Calculated properties

| formula | symmetry | case | functional | remark | result |
|---|---|---|---|---|---|
| Ru3Cr(11-20) slab | P-6m2 | 4.0-Å-thick slab | r²SCAN | doubtful | density of electronic states g(E) within roughly 0.2 eV on either side of the Fermi level 1.218 states/eV per atom |
| V2TaN(001) slab | C2/m | 11.2-Å-thick slab | r²SCAN | doubtful | density of electronic states g(E) within roughly 0.2 eV on either side of the Fermi level 0.605 states/eV per atom; spin polarization around the Fermi energy -4.29 %; maximum local spin moment 2.190 μ_B |
| Pt2TiScCa | I-4m2 | - | r²SCAN | - | density of electronic states g(E) within roughly 0.2 eV on either side of the Fermi level 0.814 states/eV per atom |
| AgRu5Y6 | - | (001)-oriented film, approx. thickness: 7 Å, orientation: {110} (parent cubic basis), substitution: Rh for outermost Ru | HISS | doubtful | density of electronic states g(E) within roughly 0.2 eV on either side of the Fermi level 0.474 states/eV per atom |
| InAg | P6/mmm | - | PBEsol | - | density of electronic states g(E) within roughly 0.2 eV on either side of the Fermi level 0.379 states/eV per atom |
| AlSr | P6_3/mmc | - | r²SCAN | - | density of electronic states g(E) within roughly 0.2 eV on either side of the Fermi level 0.505 states/eV per atom |
| In2Pd(010) slab | Fddd | 7.4-Å-thick slab | HSE06 | - | density of electronic states g(E) within roughly 0.2 eV on either side of the Fermi level 0.339 states/eV per atom |
| Al3ZnY4(110) slab | P4/mmm | 5.0-Å-thick slab | PBEsol | doubtful | density of electronic states g(E) within roughly 0.2 eV on either side of the Fermi level 0.764 states/eV per atom |
| ScTiIr | P-62m | (10-10) surface, 3.8 Å film | r2SCAN+SOC | - | density of electronic states g(E) within roughly 0.2 eV on either side of the Fermi level 0.904 states/eV per atom |
| Cu4Ni | I4/mmm | - | PBEsol | - | density of electronic states g(E) within roughly 0.2 eV on either side of the Fermi level 0.516 states/eV per atom; modulus of rigidity (Hill average) 64.50 GPa; modulus of elasticity (Hill average) 172.9 GPa; elastic stiffness coefficient c11 280.9 GPa; elastic stiffness coefficient c12 99.70 GPa; elastic stiffness coefficient c13 161.2 GPa |
| Cu7Ag2 | Immm | - | PBEsol | - | density of electronic states g(E) within roughly 0.2 eV on either side of the Fermi level 0.274 states/eV per atom |
| Ru5V4Sc(101) slab | P4/mmm | 11.8-Å-thick slab | GAM | - | density of electronic states g(E) within roughly 0.2 eV on either side of the Fermi level 0.931 states/eV per atom |